We ran r2SCAN on HSE06 geometries on the Zr–Li complex (Zr<sub>Si</sub>–Li<sub>i</sub>) in low quartz (silica) (0 charge state, S = 1/2, symmetry close to C2) and found that its net spin on all the Li atoms is 0.01 electrons, its net spin on all the O atoms is 0.31 electrons, its net spin on all the Si atoms is 0.02 electrons and its net spin on all the Zr atoms is 0.66 electrons.